Formula; System; Method; Result
pre-reaction complex for the gas-phase abstraction reaction SnCl2 + CH3 → SnCl + CH3Cl; doublet state; ωB97X-D3(BJ); "tin–chlorine distance for the bond that the reaction cleaves 2.33 Å; Sn-Cl Mayer bond order (bond broken by the reaction) 0.97; C–Cl distance (bond formed in the reaction) 3.57 Å; Mayer bond index of the C-Cl bond that the reaction creates 0.03"
pre-reaction complex for the gas-phase abstraction reaction SnCl4 + SiCl3 → SnCl3 + SiCl4; doublet state; ωB97X-D3(BJ); "tin–chlorine distance for the bond that the reaction cleaves 2.28 Å; Sn-Cl Mayer bond order (bond broken by the reaction) 1.03; Si–Cl distance (bond formed in the reaction) 3.47 Å; Mayer bond index of the Si-Cl bond that the reaction creates 0.03"
the gas-phase protolysis Sn(OH)Cl3 + H2O → Sn(OH)2Cl2 + HCl; -; ωB97X-D3(BJ); "Sn–Cl interatomic distance for the bond that reacts in the first reactant 2.28 Å; Mayer bond index for the Sn-Cl bond that reacts in the first reactant 1.04; q_Hirshfeld(Sn) in the first reactant 0.63 e; internuclear distance of the reacting H–O bond in the second reactant 0.96 Å; H–O Mayer bond order in the second reactant (reacting bond) 1.00"